At the scalar-relativistic r2SCAN level, the oxygen–technetium neutral-atom pair in isolation (putative electronic ground state) shows an energy of the second-lowest electron configuration found relative to the lowest at r = 0.45 Å of 0.05 eV, an energy of the second-lowest electron configuration found relative to the lowest at r = 0.5 Å of 0.15 eV, an energy of the second-lowest electron configuration found relative to the lowest at r = 0.6 Å of 0.95 eV, an energy of the second-lowest electron configuration found relative to the lowest at r = 1.1 Å of 0.99 eV, an energy of the second-lowest electron configuration found relative to the lowest at r = 1.2 Å of 0.64 eV and an energy of the second-lowest electron configuration found relative to the lowest at r = 1.3 Å of 0.41 eV.

At the scalar-relativistic r2SCAN level, the beryllium–lanthanum neutral-atom pair in isolation (putative electronic ground state) shows an energy of the second-lowest electron configuration found relative to the lowest at r = 1.1 Å of 0.52 eV, an energy of the second-lowest electron configuration found relative to the lowest at r = 1.2 Å of 0.43 eV, an energy of the second-lowest electron configuration found relative to the lowest at r = 1.3 Å of 0.37 eV, an energy of the second-lowest electron configuration found relative to the lowest at r = 1.4 Å of 0.32 eV, an energy of the second-lowest electron configuration found relative to the lowest at r = 1.5 Å of 0.24 eV and an energy of the second-lowest electron configuration found relative to the lowest at r = 1.6 Å of 0.10 eV.

At the scalar-relativistic r2SCAN level, the argon–niobium neutral-atom pair in isolation (putative electronic ground state) shows an energy of the second-lowest electron configuration found relative to the lowest at r = 0.7 Å of 0.15 eV, an energy of the second-lowest electron configuration found relative to the lowest at r = 0.8 Å of 0.40 eV, an energy of the second-lowest electron configuration found relative to the lowest at r = 0.9 Å of 0.43 eV, an energy of the second-lowest electron configuration found relative to the lowest at r = 1 Å of 0.08 eV, an energy of the second-lowest electron configuration found relative to the lowest at r = 1.1 Å of 0.03 eV and an energy of the second-lowest electron configuration found relative to the lowest at r = 1.2 Å of 0.22 eV.

According to scalar-relativistic r2SCAN, an isolated pair of neutral Br and Ba atoms (lowest electronic state found) has an energy of the second-lowest electron configuration found relative to the lowest at r = 0.35 Å of 0.96 eV, an energy of the second-lowest electron configuration found relative to the lowest at r = 0.45 Å of 0.76 eV, an energy of the second-lowest electron configuration found relative to the lowest at r = 0.5 Å of 0.68 eV, an energy of the second-lowest electron configuration found relative to the lowest at r = 0.6 Å of 0.57 eV, an energy of the second-lowest electron configuration found relative to the lowest at r = 0.7 Å of 0.28 eV and an energy of the second-lowest electron configuration found relative to the lowest at r = 0.9 Å of 0.81 eV.

According to scalar-relativistic r2SCAN, an isolated pair of neutral Li and Mo atoms (lowest electronic state found) has an energy of the second-lowest electron configuration found relative to the lowest at r = 0.5 Å of 0.13 eV, an energy of the second-lowest electron configuration found relative to the lowest at r = 0.6 Å of 0.51 eV, an energy of the second-lowest electron configuration found relative to the lowest at r = 0.7 Å of 0.76 eV, an energy of the second-lowest electron configuration found relative to the lowest at r = 0.8 Å of 0.67 eV, an energy of the second-lowest electron configuration found relative to the lowest at r = 0.9 Å of 0.44 eV and an energy of the second-lowest electron configuration found relative to the lowest at r = 1 Å of 0.20 eV.

According to scalar-relativistic r2SCAN, the manganese–bismuth neutral-atom pair in isolation (putative electronic ground state) has an energy of the second-lowest electron configuration found relative to the lowest at r = 2 Å of 0.39 eV, an energy of the second-lowest electron configuration found relative to the lowest at r = 2.2 Å of 0.49 eV and an energy of the second-lowest electron configuration found relative to the lowest at r = 2.4 Å of 0.47 eV.

At the scalar-relativistic r2SCAN level, the manganese–nickel neutral-atom pair in isolation (putative electronic ground state) shows an energy of the second-lowest electron configuration found relative to the lowest at r = 2 Å of 0.13 eV.

According to scalar-relativistic r2SCAN, the chlorine–tantalum neutral-atom pair in isolation (putative electronic ground state) has an energy of the second-lowest electron configuration found relative to the lowest at r = 0.3 Å of 0.63 eV, an energy of the second-lowest electron configuration found relative to the lowest at r = 0.35 Å of 0.01 eV, an energy of the second-lowest electron configuration found relative to the lowest at r = 0.4 Å of 0.04 eV, an energy of the second-lowest electron configuration found relative to the lowest at r = 0.45 Å of 0.85 eV, an energy of the second-lowest electron configuration found relative to the lowest at r = 0.5 Å of 0.73 eV and an energy of the second-lowest electron configuration found relative to the lowest at r = 0.6 Å of 0.27 eV.

At the scalar-relativistic r2SCAN level, the strontium–lanthanum neutral-atom pair in isolation (putative electronic ground state) shows an energy of the second-lowest electron configuration found relative to the lowest at r = 0.35 Å of 0.09 eV, an energy of the second-lowest electron configuration found relative to the lowest at r = 0.5 Å of 0.80 eV, an energy of the second-lowest electron configuration found relative to the lowest at r = 0.6 Å of 0.66 eV, an energy of the second-lowest electron configuration found relative to the lowest at r = 0.7 Å of 0.61 eV, an energy of the second-lowest electron configuration found relative to the lowest at r = 0.8 Å of 0.81 eV and an energy of the second-lowest electron configuration found relative to the lowest at r = 0.9 Å of 0.91 eV.